Calculated properties

TS for the gas-phase reaction of HfCl4 with SiH(NH2)3 to give HfHCl3 and SiCl(NH2)3, singlet path; second reactant: a molecular model of a hydride on nitride; surface modeled: silicon nitride by ωB97X-D3(BJ) (remark: another of the model's groups binds in the highest saddle, which may lie too low) -> forming Si–Cl bond length 2.12 angstrom, Mayer bond index for the forming Si-Cl bond 0.93
the transition state of the gas-phase ligand exchange RhCl(CO)2 + SiH2Cl2 → RhH(CO)2 + SiHCl3, singlet path, step 2 of 2 by ωB97X-D3(BJ) -> distance between the Si and Cl atoms that become bonded in the reaction 2.16 angstrom, Mayer bond order for the silicon–chlorine bond established in the course of the reaction 0.85